alpha-Sn (Fd-3m) was studied in PBEsol (remark: doubtful), where its density of states within about 0.2 eV of the Fermi level equals 0.092 states/eV per atom.